Formula	Symmetry	Case	Method	Remark	Result
hexagonal TaMoSe4	P-6m2	substitutional iron impurity at the tantalum site, 1 in 4	LAK	doubtful	density of states N(E) averaged over approximately EF ± 0.4 eV 0.165 states/eV per atom
monoclinic Ti4GeSi7	C2	substitutional tantalum impurity at the titanium site (site 2 of 3), 1 in 8	WC	-	density of states N(E) averaged over approximately EF ± 0.4 eV 0.320 states/eV per atom
trigonal Ga6N3AsP2	P31m	substitutional zinc impurity at the gallium site (next to 3 N), 16.7% Zn	r2SCAN meta-GGA	doubtful	density of states N(E) averaged over approximately EF ± 0.4 eV 0.110 states/eV per atom
platinum diselenide	-	substitutional antimony impurity at the selenium site in a sheet, 12.5% Sb	DFT (PBE)	-	density of states N(E) averaged over approximately EF ± 0.4 eV 0.410 states/eV per atom
orthorhombic CoPt2NiAl4	Amm2	substitutional iron impurity at the nickel site, under +1.5% of biaxial strain in the (001) plane (on the ordered crystal's own axes), 1 in 4	r2SCAN meta-GGA	-	density of states N(E) averaged over approximately EF ± 0.4 eV 0.345 states/eV per atom; near-EF spin polarization -10.55 %; net spin magnetisation per cell 7.253 μB; maximum atom-resolved spin moment 1.584 μB
Mg2Hg	Pnma	-	DFT (PBEsol)	-	density of states N(E) averaged over approximately EF ± 0.4 eV 0.343 states/eV per atom
trigonal Ga2AlPSb2	P3m1	substitutional arsenic impurity at the antimony site (next to 1 Al and 3 Ga), 1 in 8	SCAN	-	density of states N(E) averaged over approximately EF ± 0.4 eV 0.043 states/eV per atom
orthorhombic TaTiSi2	Pmmm	-	DFT (PBE)	-	density of states N(E) averaged over approximately EF ± 0.4 eV 0.535 states/eV per atom; mixing energy relative to TiSi and TaSi in the Cmmm structure -1.371 meV/atom
orthorhombic Ta2WMoS8	Pmm2	-	DFT-LDA	-	density of states N(E) averaged over approximately EF ± 0.4 eV 0.414 states/eV per atom
monoclinic VRu2IrO8	Pm	-	r2SCAN meta-GGA	-	density of states N(E) averaged over approximately EF ± 0.4 eV 0.517 states/eV per atom; near-EF spin polarization 19.54 %; maximum atom-resolved spin moment 0.887 μB
cubic Ti4Co7Ge6	Im-3m	-	DFT-LDA	doubtful: the average over energy may be far from the value at the Fermi level itself, and can even change the other way	density of states N(E) averaged over approximately EF ± 0.4 eV 0.592 states/eV per atom
tetragonal CuIn2O4	I4_1/amd	-	r2SCAN meta-GGA	-	density of states N(E) averaged over approximately EF ± 0.4 eV 0.441 states/eV per atom; near-EF spin polarization -96.63 %; maximum atom-resolved spin moment 0.643 μB
TaMoCo4	F-43m	Ru substituting for Co, 1 in 16	DFT (PBE)	-	density of states N(E) averaged over approximately EF ± 0.4 eV 1.588 states/eV per atom
FeAl6	Cmcm	neutral B interstitial, 28-atom cell	DFT (PBEsol)	-	density of states N(E) averaged over approximately EF ± 0.4 eV 0.374 states/eV per atom
trigonal PtPd2	P-3m1	neutral platinum vacancy defect, 24-atom cell	DFT (PBE)	doubtful	density of states N(E) averaged over approximately EF ± 0.4 eV 1.550 states/eV per atom
ZrTa4C5	R-3m	neutral C vacancy (site 3 of 3), 40-atom cell	DFT (PBEsol)	-	density of states N(E) averaged over approximately EF ± 0.4 eV 0.302 states/eV per atom
monoclinic MnRhP4	P2/m	neutral oxygen in an interstitial position, 24-atom cell	DFT-LDA	doubtful	density of states N(E) averaged over approximately EF ± 0.4 eV 0.348 states/eV per atom
cubic sulfur	Pm-3m	-	DFT (PBEsol)	-	density of states N(E) averaged over approximately EF ± 0.4 eV 0.452 states/eV per atom
TiRuO4	Cmmm	-	DFT (PBEsol)	-	density of states N(E) averaged over approximately EF ± 0.4 eV 0.551 states/eV per atom; near-EF spin polarization -30.52 %; maximum atom-resolved spin moment 0.609 μB
monoclinic HfTi2TaSi8	Pm	substitutional lead impurity at the titanium site (site 2 of 2), 1 in 4	optB88-vdW	-	density of states N(E) averaged over approximately EF ± 0.4 eV 0.342 states/eV per atom
trigonal HfPtSSe3	P3m1	substitutional phosphorus impurity at the selenium site (site 1 of 3), 1 in 12	DFT-LDA	-	density of states N(E) averaged over approximately EF ± 0.4 eV 0.220 states/eV per atom
cubic Be4NiSi	F-43m	substitutional arsenic impurity at the silicon site, 1 in 8	DFT (PBE)	doubtful	density of states N(E) averaged over approximately EF ± 0.4 eV 0.246 states/eV per atom
trigonal HfTi2N3	P-3m1	substitutional selenium impurity at the nitrogen site (next to 3 Hf and 3 Ti), 1 in 12	DFT (PBE)	-	density of states N(E) averaged over approximately EF ± 0.4 eV 0.430 states/eV per atom
tetragonal MnNi3Al2	P4/mmm	substitutional palladium impurity at the nickel site (next to 8 Al), 1 in 12	r2SCAN meta-GGA	-	density of states N(E) averaged over approximately EF ± 0.4 eV 0.482 states/eV per atom; near-EF spin polarization -27.42 %; net spin magnetisation per cell 18.76 μB; maximum atom-resolved spin moment 3.825 μB
orthorhombic Zr3WRu2Si3	Amm2	-	DFT (PBE)	-	density of states N(E) averaged over approximately EF ± 0.4 eV 0.409 states/eV per atom
trigonal Pt4SSe3Te4	P3m1	neutral copper in an interstitial position, 36-atom cell	DFT-LDA	-	density of states N(E) averaged over approximately EF ± 0.4 eV 0.374 states/eV per atom
V5B2Si T2 phase	-	substitutional chlorine impurity at the boron site, 12.5% Cl	DFT (PBEsol)	-	density of states N(E) averaged over approximately EF ± 0.4 eV 0.427 states/eV per atom
trigonal Cu2CdSnO4	P312	neutral oxygen vacancy defect (4-fold site), 24-atom cell	DFT (PBE)	doubtful	density of states N(E) averaged over approximately EF ± 0.4 eV 0.140 states/eV per atom
tetragonal TiTaAl6	P4/mmm	neutral titanium vacancy defect, 32-atom cell	DFT-LDA	-	density of states N(E) averaged over approximately EF ± 0.4 eV 0.314 states/eV per atom
Co4Cu3	P3m1	-	DFT (PBEsol)	-	density of states N(E) averaged over approximately EF ± 0.4 eV 0.801 states/eV per atom; near-EF spin polarization -49.15 %; maximum atom-resolved spin moment 1.643 μB
HfW3O8	P1	-	AM05	-	density of states N(E) averaged over approximately EF ± 0.4 eV 0.418 states/eV per atom
IrPt2PdSi4	Pm	Al substituting for Si (site 4 of 4), 25% Al	DFT (PBE)	-	density of states N(E) averaged over approximately EF ± 0.4 eV 0.243 states/eV per atom